DFT results

compound; space group; theory; remark; result
Sr2Au3Ag; Cm; r²SCAN+SOC; doubtful: it includes the strain energy of another functional's geometry; enthalpy of formation -0.68 eV per atom
CsAuZnTe2; Cmme; GGA-PBEsol; -; "Hill shear modulus 4.92 GPa; Hill-averaged Young's modulus 13.60 GPa; Hill-averaged Poisson ratio 0.381"